DFT results

Calculations on tetragonal PbGa2Ir4Sr4Ge (space group I4mm, tetragonal) with DFT (LDA) yield a computed E_gap of 0.0 eV. With DFT-r2SCAN, we obtain for RbLiZrF6 (space group P312) a mean atomic volume of 17 Å³/atom. Calculations on MgLa2SiO6 (space group R-3) with DFT-HSE06 yield an E_f of -3.3 eV per atom. Calculations on hexagonal ordered K0.5Rb0.5LaO2 (space group P-6m2, hexagonal) with evGW@r²SCAN yield a computed E_gap of 5.9 eV.